Simulation summary

diffusion of the pair of substitutional Ti and a vacancy on Si sites along the (112)[1-10] symmetric tilt grain boundary in C11b WSi2 by r2SCAN (remark: not checked against measurements) → segregation energy referenced to the identical defect in bulk WSi₂ (negative values favor segregation) -2.14 eV